RPBE//rev-vdW-DF2 gives the reaction Si3H8* → SiH3SiH2* + SiH3* on Ni/Si-terminated NiSi(111) precovered with 1.9 dmap per nm² (1.54 nm² cell, dmap: 1-dimethylamino-2-propoxide) (remark: an adsorbed state may be short-lived; it may split as it lands; the layer has a lower arrangement that the search missed; getting through the layer probably has a higher barrier; only an estimate, as no saddle converged; the reactant is unbound in this method, so this means little) an activation barrier from the adsorbed reactant of 1.51 eV. RPBE//rev-vdW-DF2 predicts that CH3C* → CH2C* + H* on the Al-terminated NiAl(100) surface has an activation barrier from the adsorbed reactant of 1.48 eV. rev-vdW-DF2 predicts that breakdown of CH2NH already adsorbed on Co/Si-terminated CoSi2(110) into CH2* and NH* (remark: this method missed its lab check) has an activation barrier from the adsorbed reactant of 0.87 eV and an energy of the transition state relative to the gas-phase reactant of -1.07 eV. rev-vdW-DF2 predicts that the reaction SiH3CH3* → CH3* + SiH3* on Si-terminated tetragonal MoSi2(112) precovered with 3.6 (Cp) per nm² (simulation cell of 1.65 nm² in the surface plane) (remark: this method missed its lab check on clean surfaces' barriers; the barrier may be too high, as the path starts above the reactants' lowest state; the layer rearranges into a higher form than its reference, and a lower one may exist; the search may have missed a lower arrangement of the layer) has an activation barrier from the adsorbed reactant of 2.55 eV and an energy of the transition state relative to the gas-phase reactant of 2.25 eV. rev-vdW-DF2 predicts that the reaction Ir(cyclo[CCH2CH2CHCHCH2CH2CH])* → Ir* + cyclo[CCH2CH2CHCHCH2CH2CH]* on Ir(100) (remark: this method missed its lab check; a much lower path may exist; an earlier saddle may be higher; further bonds break past the saddle) has an activation barrier from the adsorbed reactant of 1.18 eV. optB88-vdW//rev-vdW-DF2 predicts that the reaction MoO2Br2* → MoOBr2* + O* on Si-terminated Mo5Si3(110) (remark: the same calculation in rev-vdW-DF2 missed its lab check; it probably has a faster way to split) has an activation barrier from the adsorbed reactant of 0.39 eV and an energy of the transition state relative to the gas-phase reactant of -2.45 eV. rev-vdW-DF2 gives Rh(cycloocta-1,5-diene)(C5H5)_ads → Rh(cyclo[CH2CH2CHCHCH2CHCHCH])(C5H5)_ads + H_ads on the (211) facet of rhodium (cod: 1,5-cyclooctadiene) (remark: this method missed its lab check; an adsorbate's ring lies on the surface, and has nearly left its metal) an activation barrier from the adsorbed reactant of 0.43 eV. rev-vdW-DF2 predicts that the reaction Zr(CH3O)(MeCp)2(CH3)* → Zr(CH3O)(MeCp)(CH3)* + (MeCp)* on Al-terminated D023-ZrAl3(110) (remark: this method missed its lab check; the saddle is mainly another motion than the bond's breaking) has an activation barrier from the adsorbed reactant of 0.85 eV and an energy of the transition state relative to the gas-phase reactant of -0.45 eV.